Compound & Space group & Case & Method & Remark & Result \\
\hline
amorphous TiO2 with 4.1 OH per nm² & - & reaction O-[C5H13O2Si]* + MoO2Cl2 → O-MoOCl2(O[C5H13O2Si])* at a full inhibitor layer of trimethoxy(propyl)silane (bound by Si(nPr)(OMe)3 + H* → SiC5H13O2* + CH4O; 2.0 per nm²), less one molecule per cell,, 1.46 nm² cell & optB88-vdW//r2SCAN+rVV10 & not checked against measurements; one patch of a glass that a learned potential made; other bonds change too & ΔE, separated reactants → adsorbed products -0.74 eV \\
Al3N4Y & Cm & W replacing Y, an ordered alloy & r2SCAN & the spin is unsure & unpaired electron number in the q = +3 state 0.0; unpaired electron number in the q = +2 state 1; unpaired electron number in the q = +1 state 2; unpaired electron number in the q = 0 state 1; local magnetic moment on the W atom in charge state +2, within its PAW sphere 0.77 μ_B; local magnetic moment on the W atom in charge state +1, within its PAW sphere 1.31 μ_B \\
polar dissociation of an isolated CH2FCH2 molecule to CH2F⁺ and CH2⁻ by electron impact & - & parent molecule: 2-fluoroethyl radical & PBE0-D3(BJ)//ωB97X-D3(BJ) & not checked against measurements & thermodynamic threshold (T = 0 K) 12.86 eV \\
low-cristobalite SiO2(101) with 4.9 single silanol groups per square nanometre & - & reaction O-MoCl4* + GeH4 → O-MoHCl3* + GeH3Cl (ligand swap with a co-reactant; following O-H* + MoCl5 → O-MoCl4* + HCl; the grafted Mo is bonded to one O of the surface), 1.63 nm² cell & HSE06-D3(BJ)//r2SCAN+rVV10 & not checked against measurements & energy barrier measured from the adsorbed state 0.72 eV; ΔE‡ measured from the infinitely separated reactants 0.53 eV; ΔE‡_rev (adsorbed products) 0.90 eV; Ea,overall incl. desorption (largest energy increase from any state to a later one) 0.72 eV \\